With r²SCAN, we obtain for ScPtP in Pnma an electric field gradient Vzz at Sc of -1.39 ×10²¹ V/m², a ηQ(Sc) of 0.75, a Sc NQCC (absolute value) of 7.41 MHz, a highest NQR transition frequency for Sc of 1.49 MHz, an electric field gradient Vzz at P of 4.72 ×10²¹ V/m² and a ηQ(P) of 0.59.